DFT results

2H-MoTe2 (P63/mmc), +1.5% shear strain between [11-20] and [0001] | DFT (LDA) | energy relative to the unstrained cell 0.471 meV/atom | shear stress 0.409 GPa
rhombohedral Ga1 In7 P5 Sb3 (R3m, #160), +0.75% biaxial strain parallel to (0001) | HSEsol | energy relative to the unstrained cell 1.281 meV/atom | mean in-plane stress, positive in tension 0.980 GPa
tetragonal Ga1 In7 Sb8 (P-4m2, #115), [110] axis strained by +1.6%, remaining dimensions unchanged | DFT (r2SCAN) | energy relative to the unstrained cell 1.576 meV/atom | uniaxial stress, positive in tension 0.975 GPa
tetragonal Au5 Hf1 Zn4 (P4/mmm, #123), -2% biaxial strain parallel to (001) | MACE-MPA-0 (machine-learned potential) | energy relative to the unstrained cell 2.665 meV/atom | mean in-plane stress, positive in tension -1.198 GPa
tetragonal Hg2 Mg1 Te4 Zn1 (I-42m, #121), +2% biaxial strain parallel to (001) | DFT (PBEsol) | energy relative to the unstrained cell 3.331 meV/atom | mean in-plane stress, positive in tension 0.817 GPa
orthorhombic Co1 Sc2 Ta1 (Imm2, #44), +1% biaxial strain parallel to (010) | PET-OMAD-S (machine-learned potential) | energy relative to the unstrained cell 2.299 meV/atom | mean in-plane stress, positive in tension 2.077 GPa
orthorhombic Co1 In2 (Fddd, #70), uniaxial strain ε = +0.75% along [001] | MACE-MPA-0 (machine-learned potential) | energy relative to the unstrained cell 0.437 meV/atom | uniaxial stress, positive in tension 1.006 GPa
stannite-type Cu2CdGeTe4, [001] axis strained by +2%, remaining dimensions unchanged | DFT (r2SCAN) | energy relative to the unstrained cell 2.189 meV/atom | uniaxial stress, positive in tension 1.317 GPa